1. NiCo2HfSi5 (space group P3m1), uniaxial [0001] strain of +1.6%, laterally clamped: r2SCAN density of states within about 0.2 eV of the Fermi level 0.350 states/eV per atom, energy relative to the unstrained cell 2.710 meV/atom, uniaxial stress, positive in tension 4.050 GPa
2. Au2CsAs (space group Cmcm): PET-MAD-S 1.6+D3(BJ) (machine-learned potential) formation energy -0.41 eV/atom